Task: estimate the r²SCAN result for a neutral Ge vacancy in TaFeGe (Pnma) (Ge-rich) (remark: ends as Fe on Ge's site, 4.3 Å from a vacancy of Fe).
Answer: formation energy 2.26 eV

Task: estimate the r²SCAN result for TiV₃Ru₄ (Pmmm, #47).
Answer: stiffness constant D in the magnon dispersion E = Dq² 1330 meV Å² and exchange stiffness coefficient 11 pJ/m

Q: What does r²SCAN give for ordered MnNi₂Ga₀.₅Al₀.₅ (P4/mmm, #123)?
A: The A^U is 3.5.

Q: What does r2SCAN+U give for CaCoO(AsO₄) (P2₁2₁2₁, #19)?
A: The Co quadrupolar coupling constant C_Q (absolute value) is 27.8 MHz, the frequency of the uppermost Co NQR line is 5.86 MHz, the main component V_zz of the EFG tensor at As is -4.79 ×10²¹ V/m², the asymmetry parameter of the electric field gradient at As is 0.88, the As quadrupolar coupling constant C_Q (absolute value) is 36.0 MHz and the frequency of the uppermost As NQR line is 20.2 MHz.

Task: estimate the r2SCAN + SOC result for Mn₄Rh₅Zn (P4/mmm, #123).
Answer: MAE/V 0.073 MJ/m³ and magnetocrystalline anisotropy (MCA) 0.016 meV per magnetic atom

Task: estimate the r²SCAN result for Sr₂Ga (C2/m, #12).
Answer: plasma energy ħω_p 1.84 eV, rms band velocity at the Fermi level 3.19 ×10⁵ m/s, ρλ 50.3 ×10⁻¹⁶ Ω m², lowest plasma frequency ω_p 1.42 eV, Drude plasma energy (maximum over directions) 2.12 eV and ρ × λ (best axis) 38.9 ×10⁻¹⁶ Ω m²

Task: estimate the r²SCAN result for TaPt₅Zn₄ (P4/mmm, #123).
Answer: main component V_zz of the EFG tensor at Ta 1.94 ×10²¹ V/m², Ta quadrupolar coupling constant C_Q (absolute value) 148 MHz and frequency of the uppermost Ta NQR line 31.8 MHz

Task: estimate the r²SCAN result for Sc₃ZrIr (C2/m, #12).
Answer: main component V_zz of the EFG tensor at Ir 9.20 ×10²¹ V/m² and asymmetry parameter of the electric field gradient at Ir 0.92

Task: estimate the r2SCAN + SOC result for Mn₂Co₂Ir₂AlSi (P4̄m2, #115).
Answer: μ_orb of Co (spins ∥ c) 0.016 μB, μ_orb of Ir (spins ∥ c) -0.048 μB, Co orbital moment for magnetization along [110] 0.017 μB and Ir orbital moment for magnetization along [110] -0.052 μB

Q: What does r2SCAN with HSE06 band edges give for a gallium-site vacancy (V_Ga) in GaAl₂P₃ (Cc, #9) (remark: further charges may be stable)?
A: The zero-phonon energy for electron capture at a centre of charge +3 is 1.71 eV, the E_rel (e⁻ capture at q = +3) is 0.42 eV, the mean phonon energy ħω for electron capture at q = +3 is 18 meV, the free-to-bound emission peak (radiative electron capture, initial q = +3) is 1.29 eV and the 300 K emission peak width (FWHM) for capture of a CBM electron by the +3 charge state is 0.35 eV.

Q: What does r2SCAN+U shifted to the HSE06 gap give for Ba2CuCr2F14 (C2/c)?
A: The ideal PCE at 0.5 μm absorber thickness (direct transitions only) is 11.1 %.

Q: What does r²SCAN give for NdOs4B4 (P42/n)?
A: The main component V_zz of the EFG tensor at Os is 18.2 ×10²¹ V/m², the asymmetry parameter of the electric field gradient at Os is 0.64, the Os quadrupolar coupling constant C_Q (absolute value) is 378 MHz, the frequency of the uppermost Os NQR line is 202 MHz and the asymmetry parameter of the electric field gradient at B is 0.45.

Task: estimate the r2SCAN with HSE06 band edges result for a lithium antisite on the niobium site (Li_Nb) in ilmenite-type LN (R3̄, #148) (remark: further charges may be stable).
Answer: trap level E_t − E_v (1-/1+) 2.17 eV, trap depth E_c − E_t (1-/1+) 3.33 eV, trap level E_t − E_v (4-/1-) 2.30 eV and trap depth E_c − E_t (4-/1-) 3.20 eV

Q: What does r2SCAN+U give for MgCoFeO₄ (P4₁22, #91)?
A: The K/μ is 2.29, the compressional wave velocity is 7.94 km/s, the transverse wave speed c_T is 4.17 km/s, the average sound velocity is 4.67 km/s, the Debye temperature T_D is 647 K and the κ_min is 2.0 W/m·K.

Q: What does r2SCAN with HSE06 band edges give for O vacancy in Mg2SiO4 (Fd-3m) (in the growth that favours it most)?
A: The formation energy in the +2 charge state with the Fermi level at the valence band maximum is -4.38 eV, the formation energy in the +1 charge state with the Fermi level at the valence band maximum is -1.39 eV, the formation energy in the 0 charge state with the Fermi level at the valence band maximum is 2.18 eV and the formation energy in the -1 charge state with the Fermi level at the valence band maximum is 9.00 eV.

Q: What does HSE06 + SOC give for holes in Na₂PdH₄ (I4/mmm, #139)?
A: The Seebeck coefficient S at T = 300 K and doping concentration 1e+18 cm⁻³ is 682 μV/K, the Seebeck coefficient S at T = 300 K and doping concentration 1e+19 cm⁻³ is 484 μV/K, the Seebeck coefficient S at T = 300 K and doping concentration 1e+20 cm⁻³ is 288 μV/K and the Seebeck coefficient S at T = 300 K and doping concentration 1e+21 cm⁻³ is 124 μV/K.